First-principles data

orthorhombic Au2O10Se3 in No. 36 was studied in r2SCAN+rVV10 and r2SCAN, where its electron Frohlich coupling equals 1.18, its electron polaron binding equals 67 meV, its electron polaron mass equals 0.68 m_e, its hole Frohlich coupling equals 2.67, its hole polaron binding equals 154 meV and its hole polaron mass equals 6.0 m_e.
Within r2SCAN+rVV10 and r2SCAN, rhombohedral CdSeTeZn in No. 160 is found to have an electron Frohlich coupling of 0.320, an electron polaron binding of 8.0 meV, an electron polaron mass of 0.11 m_e, a hole Frohlich coupling of 0.679, a hole polaron binding of 17 meV and a hole polaron mass of 0.54 m_e.
Within DFT-r2SCAN, trigonal Be2CaP2 in No. 164 is found to have an electron Frohlich coupling of 0.667, an electron polaron binding of 34 meV, an electron polaron mass of 0.55 m_e, a hole Frohlich coupling of 0.456, a hole polaron binding of 23 meV and a hole polaron mass of 0.40 m_e.
rhombohedral Sm(HCO2)3 (samarium triformate) in No. 160 was studied in DFT-r2SCAN, where its electron Frohlich coupling equals 3.79, its electron polaron binding equals 203 meV, its electron polaron mass equals 3.1 m_e, its hole Frohlich coupling equals 7.73 and its mean longitudinal polar phonon equals 51 meV.